Simulation summary

Compound & Space group & System & Theory & Result \\
\hline
Ba3ScPb2O9 & P-3m1 & point defect V_Ba (q = 0) (site 2 of 2), 30-atom cell, from the pure elements & DFT-PBEsol & E_f 9.38 eV \\
Hg2Mg2SSe3 & Cm & - & DFT-r2SCAN & cell volume per atom 27.0 Å3/atom \\
In8PAs6Sb & Pmm2 & - & PBEsol+D3(BJ) & calculated gap between the highest occupied and lowest unoccupied levels 0.030 eV \\
Hf2TaMoSi2 & Pmc21 & (110) surface, 9.7 Å film & DFT-PBEsol & density of states within about 0.2 eV of the Fermi energy 0.664 states/eV per atom \\
Al2S2Se & C2/m & sheet, 2 layers & HISS & calculated smallest direct gap 3.630 eV; hole effective mass (harmonic mean over directions) 0.395 m_0 \\
Ag3SnSe4 & I-42m & point defect Cd_Ag (site 2 of 2), 1 in 12 & DFT-PBEsol & energy of substitution -1.23 eV \\
Au4In4TeSe7 & Pm & - & DFT-HSE06 & calculated energy band gap 2.16 eV \\
BeZnS2 & Pna21 & - & HSEsol & calculated widest band gap in the vicinity of the Fermi level 4.543 eV; calculated gap between the highest occupied and lowest unoccupied levels 4.543 eV \\